Simulation summary

compound & symmetry & system & method & hole mass (harmonic mean over directions) [m_e] \\
\hline
BaSr3O3 & Imm2 & -0.5% biaxial strain in the (001) plane & PBEsol+D3(BJ) & 0.547 \\